Simulation summary

tungsten sulfoselenide, 2D sheet, +2.25% uniaxial strain along the shortest lattice vector by PBE (remark: doubtful) -> electron affinity (EA) 3.72 eV
galena (PbS) (Fm-3m) by GW (G0W0@PBE) -> computed minimum direct band gap 0.739 eV [expt.: smallest direct gap 0.41 eV (rocksalt, 300 K, direct)]